Calculated properties

compound; symmetry; system; functional; remark; energy of substitution [eV]
tetragonal FeCoAl2; P4/mmm, no. 123; Pt(Co), 1 out of 8; GGA-PBEsol; -; -0.90
monoclinic Co4Si5; P2_1/m, no. 11; Fe(Co) (site 1 of 4), 1 out of 16; HSE; -; 1.38
tetragonal Sc4TiN4; I4/m, no. 87; W(Sc), 1 out of 16; GGA-PBEsol; -; 2.43
rhombohedral In3Te4; R-3m, no. 166; Co(In) (site 1 of 2), 1 out of 12; r2SCAN+rVV10; doubtful; 1.52
A15 Ti3Ir; -; Cu(Ti), 1 out of 24; HSE; -; 0.52
tetragonal NbW6Mo; P4/mmm, no. 123; Sc(Nb), 1 out of 4; GGA-PBEsol; -; 0.58
orthorhombic K2LiSb; Cmcm, no. 63; Co(Li), 1 out of 8; r2SCAN+rVV10; -; 1.63
rhombohedral Ti3TaC2N2; R-3m, no. 166; Zr(Ta), 1 out of 4; HSE; -; -0.05
monoclinic ScInTe3; Cc, no. 9; As(Te) (next to 1 In and 2 Sc), 1 out of 18; PET-OMat-S (machine-learned potential); doubtful: it includes the strain energy of another functional's geometry; 1.28
Cd3HgSe2Te2; Amm2; Sb substituting for Te, 1 in 8; HSE; doubtful: it includes the strain energy of another functional's geometry; 1.82
In6P2AsSb3; Pmm2; Cd substituting for In (site 6 of 6), 1 in 12; GGA-PBEsol; -; 0.46
monoclinic InSbSe; Cm, no. 8; Bi(Se) (site 2 of 2), 1 out of 12; HSE06+D3(BJ); doubtful: it includes the strain energy of another functional's geometry; 2.28
cubic Pb2TiNbO6; Fm-3m, no. 225; In(Pb), 1 out of 8; r²SCAN; -; -0.07
monoclinic Li2NbO3; C2/m, no. 12; vanadium substituting for niobium, 1 out of 6; optB88-vdW; doubtful: it includes the strain energy of another functional's geometry; 0.20
La3BiSe2; P-3m1; Te substituting for Se, 1 in 8; WC; doubtful: it includes the strain energy of another functional's geometry; 0.97
Ti2Pt3Cu3; R32; Pd substituting for Pt, 1 in 12; GGA-PBEsol; -; 0.42
BaMg2AuAg; I4mm; Y substituting for Ba, 1 in 5; r2SCAN+SOC; doubtful: it includes the strain energy of another functional's geometry; 0.23
tetragonal ScRhPtSn; I-4m2, no. 119; Co(Rh), 1 out of 8; GGA-PBEsol; -; 1.12
monoclinic ZnGa4GeN6; Cm, no. 8; Si(Ga) (site 1 of 2), 1 out of 12; GGA-PBEsol; -; 0.25
D0c Pt3Al; -; Si(Al), 1 out of 8; rMS-RPBEl; doubtful: it includes the strain energy of another functional's geometry; 1.08
L12 TiPt3; Pm-3m; Sc substituting for Pt, 1 in 24; GGA-PBEsol; -; 0.08
In4Ga2N3As3; P3m1; Mg substituting for In (site 4 of 4), 1 in 16; r²SCAN; -; -1.18
orthorhombic UReB4; Cmmm, no. 65; Hf(U), 1 out of 4; PET-OMat-S (machine-learned potential); -; 0.05
Ti4CoSn; P4/mcc; In substituting for Sn, 1 in 4; SevenNet-l3i5 (machine-learned potential); -; 0.10